1. Ca$_2$AuZn (space group P2$_1$/m): r2SCAN ε$_2$ at 0.5 eV excluding the intraband (Drude) term 67, ε$_2$ at 0.75 eV excluding the intraband (Drude) term 40, ε$_2$ at 1 eV excluding the intraband (Drude) term 23, ε$_2$ at 1.25 eV excluding the intraband (Drude) term 17, ε$_2$ at 1.5 eV excluding the intraband (Drude) term 14, ε$_2$ at 2 eV excluding the intraband (Drude) term 6.5
2. Cs3K2IrO6 (space group C2/m): r2SCAN mean atomic spin moment of iridium including its induced spin density 1.97 μ_B
3. BaPd$_4$As$_2$ (space group Cmmm): r2SCAN C$_{abs}$/V of a small sphere in water (400–700 nm) 21 μm²/μm³, C$_{abs}$/V of a small sphere in water (700–1350 nm) 9.2 μm²/μm³
4. TlAgF$_5$ (space group Immm): r2SCAN shifted to the HSE06 gap a-axis refractive index at 589 nm 1.97, refractive index n along [010] at λ = 589 nm 1.73, refractive index n$_c$ at 589 nm 2.10
5. RbW$_2$MoO$_8$ (space group P$\bar{3}$m1): r2SCAN+U m$_e$* (∥ ab) 1.4 m_e, electron effective mass along the c axis 37 m_e
6. RbLuSe$_2$ (space group P6$_3$/mmc): r2SCAN r2SCAN band gap without spin-orbit coupling 2.35 eV
7. SrNiPdO4 (space group Imma): r2SCAN+U energy separation between the spin-up and spin-down valence band maxima 1.03 eV, energy separation between the spin-up and spin-down conduction band minima 0.05 eV
8. molybdite (MoO$_3$): r2SCAN+rVV10 number of electrons in occupied 4d states per Mo atom 3.4, molybdenum 4d band centre (filled states only, valence band top at zero) -4.17 eV, number of electrons in occupied 2p states per O atom 4.7, oxygen 2p band centre (filled states only, valence band top at zero) -2.59 eV
9. TiCrCo (space group Imma): r2SCAN R at λ = 450 nm 59 %, R at λ = 550 nm 59 %, R at λ = 633 nm 61 %, R at λ = 650 nm 61 %
10. V$_5$MnRu$_2$ (space group I4/mmm): r2SCAN magnetic moment 0.01 μB/atom
11. Sc$_{10}$PdAg$_3$ (space group P6$_3$/mmc): r2SCAN atomic volume 21.8 Å^3/atom
12. CaMg2Cu2Ge2 (space group R-3m): r2SCAN number of electrons in occupied 3d states per Cu atom 9.8, occupied Cu 3d band center relative to the Fermi level -3.44 eV, number of electrons in occupied 4s states per Ge atom 1.6, occupied Ge 4s band center relative to the Fermi level -9.06 eV, number of electrons in occupied 4p states per Ge atom 4.2, occupied Ge 4p band center relative to the Fermi level -2.96 eV
13. HfRu$_4$Zn$_2$Ge (space group P4/mmm): r2SCAN principal EFG component V$_{zz}$ at the Hf site -0.19 ×10²¹ V/m², asymmetry parameter η of the Hf EFG tensor 0.00, magnitude of the Hf quadrupole coupling constant 15.6 MHz, highest nuclear quadrupole resonance frequency of hafnium 3.35 MHz, principal EFG component V$_{zz}$ at the Ru site -2.09 ×10²¹ V/m², asymmetry parameter η of the Ru EFG tensor 0.42
14. Rb2ZrH6 (space group Ama2): r2SCAN r2SCAN band gap without spin-orbit coupling 3.42 eV
15. AgAlS$_2$ (space group P3m1): r2SCAN shifted to the HSE06 gap long-wavelength refractive index 2.57, high-frequency dielectric constant 6.61, RI at 589 nm 2.72, long-wavelength refractive-index anisotropy 0.174, 589 nm birefringence 0.211, V-number 13 [experiment: AgAlS2 (chalcopyrite, I-42d): refractive index = 2.3]
16. La$_2$Sc$_2$Sn$_2$O (space group I4/mmm): r2SCAN (remark: metallic, and in good metals electrons carry most of the heat) B/G ratio 1.68, longitudinal acoustic velocity 4.74 km s⁻¹, shear wave velocity 2.73 km s⁻¹, mean acoustic wave velocity 3.03 km s⁻¹, Debye temperature θ$_D$ 311 K, minimum phonon thermal conductivity 0.67 W/m-K